Calculations on an O atom (of a hydroxyl; neighbours Zn at 1.99 Å (which has 5 O), Ga at 2.01 Å (5 O), Zn at 2.25 Å (4 O); H at 0.989 Å; 0.99 Å from the defect) at interstitial H (charge +1; as a hydroxyl; nearest metals Ga at 2.5 Å, Zn at 2.5 Å, Zn at 2.7 Å, Ga at 2.7 Å and Ga at 2.8 Å) in amorphous InGaZnO4 with r2SCAN ΔSCF (remark: a learned potential made the glass; includes a lasting rearrangement of the glass; without the cell's charged background, about 0.2 eV higher per unit of positive charge) yield an O 1s chemical shift in binding energy, referenced to the average of all O sites in the defect-free film of 1.06 eV.